Relaxed structures from a DFT study of the gas-phase oxidative addition Ru(PhEt) + SiH4 → RuH(PhEt)(SiH3); PhEt: ethylbenzene

They can include metastable forms and fragments. Learned potentials proposed many of the starting structures.

A free molecule (8 C, 14 H, 1 Ru and 1 Si atoms, singlet), relaxed in ωB97X-D3(BJ):
24
pbc="F F F"
Ru -0.507 1.156 0.107
C 1.137 -2.232 1.209
H 0.714 -1.539 1.952
H 0.375 -2.993 0.981
H 1.99 -2.754 1.668
C 1.585 -1.475 -0.038
H 2.44 -0.827 0.21
H 1.947 -2.19 -0.799
C 0.528 -0.608 -0.686
C 0.931 0.55 -1.425
H 1.988 0.817 -1.464
C -0.03 1.38 -2.065
H 0.299 2.287 -2.576
C -1.406 1.095 -1.954
H -2.151 1.76 -2.39
C -1.806 -0.055 -1.205
H -2.87 -0.253 -1.064
C -0.857 -0.938 -0.639
H -1.199 -1.806 -0.077
H 0.022 2.638 0.42
Si -0.381 1.363 2.274
H -0.746 0.363 3.344
H -0.218 2.613 3.077
H -1.786 1.649 1.139
